| formula | symmetry | case | functional | result |
|---|---|---|---|---|
| Ca4NaB3O9 | P1 | - | a learned potential, harmonic, on a structure that the potential relaxed and DFT didn't | MLIP-predicted lowest ω_opt(Γ) (< 0 if imaginary) 110 cm^-1; ML-potential frequency of the top Gamma-point phonon excluding the LO shift 1324 cm^-1; lowest cell-doubling zone-boundary phonon frequency (MLIP, imaginary modes shown as negative) 76 cm^-1; largest imaginary phonon frequency from a machine-learning potential (given as negative, 0 if none) 0 cm^-1; MLIP maximum phonon frequency 1420 cm^-1; average phonon frequency from a machine-learning interatomic potential 478 cm^-1 |
| Lu2GaPb5 | P4/mmm | element: Lu | a learned potential, harmonic, on a structure that the potential relaxed and DFT didn't | MLIP-predicted lowest ω_opt(Γ) (< 0 if imaginary) 28 cm^-1; ML-potential frequency of the top Gamma-point phonon excluding the LO shift 108 cm^-1; lowest cell-doubling zone-boundary phonon frequency (MLIP, imaginary modes shown as negative) -25 cm^-1; largest imaginary phonon frequency from a machine-learning potential (given as negative, 0 if none) -25 cm^-1; MLIP maximum phonon frequency 115 cm^-1 |
| Na5LiB2P4 | P-1 | - | a learned potential, harmonic, on a structure that the potential relaxed and DFT didn't | MLIP-predicted lowest ω_opt(Γ) (< 0 if imaginary) 59 cm^-1; ML-potential frequency of the top Gamma-point phonon excluding the LO shift 1121 cm^-1; lowest cell-doubling zone-boundary phonon frequency (MLIP, imaginary modes shown as negative) 40 cm^-1; largest imaginary phonon frequency from a machine-learning potential (given as negative, 0 if none) 0 cm^-1; MLIP maximum phonon frequency 1161 cm^-1; average phonon frequency from a machine-learning interatomic potential 256 cm^-1 |
| TaTe2O6Cl | R-3m | - | a learned potential, harmonic, on a structure that the potential relaxed and DFT didn't | MLIP-predicted lowest ω_opt(Γ) (< 0 if imaginary) -57 cm^-1; ML-potential frequency of the top Gamma-point phonon excluding the LO shift 1060 cm^-1; lowest cell-doubling zone-boundary phonon frequency (MLIP, imaginary modes shown as negative) -48 cm^-1; largest imaginary phonon frequency from a machine-learning potential (given as negative, 0 if none) -57 cm^-1; MLIP maximum phonon frequency 1064 cm^-1 |
| MgLaNaTeO6 | R3 | - | a learned potential, harmonic, on a structure that the potential relaxed and DFT didn't | MLIP-predicted lowest ω_opt(Γ) (< 0 if imaginary) 44 cm^-1; ML-potential frequency of the top Gamma-point phonon excluding the LO shift 796 cm^-1; lowest cell-doubling zone-boundary phonon frequency (MLIP, imaginary modes shown as negative) 64 cm^-1; largest imaginary phonon frequency from a machine-learning potential (given as negative, 0 if none) 0 cm^-1; MLIP maximum phonon frequency 803 cm^-1; average phonon frequency from a machine-learning interatomic potential 358 cm^-1 |
| SrCu3P3 | Pm-3n | element: Sr | a learned potential, harmonic, on a structure that the potential relaxed and DFT didn't | MLIP-predicted lowest ω_opt(Γ) (< 0 if imaginary) -57 cm^-1; ML-potential frequency of the top Gamma-point phonon excluding the LO shift 412 cm^-1; lowest cell-doubling zone-boundary phonon frequency (MLIP, imaginary modes shown as negative) -83 cm^-1; largest imaginary phonon frequency from a machine-learning potential (given as negative, 0 if none) -86 cm^-1; MLIP maximum phonon frequency 412 cm^-1 |
| W2SnCa4O12 | R-3 | - | a learned potential, harmonic, on a structure that the potential relaxed and DFT didn't | MLIP-predicted lowest ω_opt(Γ) (< 0 if imaginary) 95 cm^-1; ML-potential frequency of the top Gamma-point phonon excluding the LO shift 879 cm^-1; lowest cell-doubling zone-boundary phonon frequency (MLIP, imaginary modes shown as negative) 44 cm^-1; largest imaginary phonon frequency from a machine-learning potential (given as negative, 0 if none) 0 cm^-1; MLIP maximum phonon frequency 880 cm^-1; average phonon frequency from a machine-learning interatomic potential 356 cm^-1 |
| BePtSr | P2_13 | - | a learned potential, harmonic, on a structure that the potential relaxed and DFT didn't | MLIP-predicted lowest ω_opt(Γ) (< 0 if imaginary) 44 cm^-1; ML-potential frequency of the top Gamma-point phonon excluding the LO shift 476 cm^-1; lowest cell-doubling zone-boundary phonon frequency (MLIP, imaginary modes shown as negative) 31 cm^-1; largest imaginary phonon frequency from a machine-learning potential (given as negative, 0 if none) 0 cm^-1; MLIP maximum phonon frequency 479 cm^-1; average phonon frequency from a machine-learning interatomic potential 194 cm^-1 |
| CaCuH2 | P4/mmm | - | PET-OMAD, harmonic (on a structure that the potential relaxed and DFT didn't) | MLIP-predicted lowest ω_opt(Γ) (< 0 if imaginary) 177 cm^-1; ML-potential frequency of the top Gamma-point phonon excluding the LO shift 1076 cm^-1; lowest cell-doubling zone-boundary phonon frequency (MLIP, imaginary modes shown as negative) -42 cm^-1; largest imaginary phonon frequency from a machine-learning potential (given as negative, 0 if none) -42 cm^-1; MLIP maximum phonon frequency 1079 cm^-1 |
| LaCo2H6 | P6/mmm | element: H | PET-OMat, harmonic (on a structure that the potential relaxed and DFT didn't) | MLIP-predicted lowest ω_opt(Γ) (< 0 if imaginary) 128 cm^-1; ML-potential frequency of the top Gamma-point phonon excluding the LO shift 1415 cm^-1; lowest cell-doubling zone-boundary phonon frequency (MLIP, imaginary modes shown as negative) 92 cm^-1; largest imaginary phonon frequency from a machine-learning potential (given as negative, 0 if none) 0 cm^-1; MLIP maximum phonon frequency 1415 cm^-1; average phonon frequency from a machine-learning interatomic potential 789 cm^-1 |
| NiIr2Be3 | Cmcm | element: Ni | a learned potential, harmonic, on a structure that the potential relaxed and DFT didn't | MLIP-predicted lowest ω_opt(Γ) (< 0 if imaginary) 98 cm^-1; ML-potential frequency of the top Gamma-point phonon excluding the LO shift 541 cm^-1; lowest cell-doubling zone-boundary phonon frequency (MLIP, imaginary modes shown as negative) 75 cm^-1; largest imaginary phonon frequency from a machine-learning potential (given as negative, 0 if none) 0 cm^-1; MLIP maximum phonon frequency 551 cm^-1; average phonon frequency from a machine-learning interatomic potential 313 cm^-1 |
| LiYSe2 | P3m1 | - | a learned potential, harmonic, on a structure that the potential relaxed and DFT didn't | MLIP-predicted lowest ω_opt(Γ) (< 0 if imaginary) -12 cm^-1; ML-potential frequency of the top Gamma-point phonon excluding the LO shift 484 cm^-1; lowest cell-doubling zone-boundary phonon frequency (MLIP, imaginary modes shown as negative) -12 cm^-1; largest imaginary phonon frequency from a machine-learning potential (given as negative, 0 if none) -12 cm^-1; MLIP maximum phonon frequency 490 cm^-1 |